Calculations on the (110) surface of TaCo in Cmcm (12.7 Å film) with PBEsol yield a work function of 4.21 eV.